{"formula": "1T-S2Ti", "sg": "P-3m1, trigonal", "case": "+3.38% shear strain between [11-20] and [1-100]", "xc": "r2SCAN+D3(BJ)", "N(E) within ~0.2 eV of EF [states/eV per atom]": 0.074, "strain-induced change in total energy [meV atom⁻¹]": 4.267, "shearing stress (τ) [GPa]": 2.095}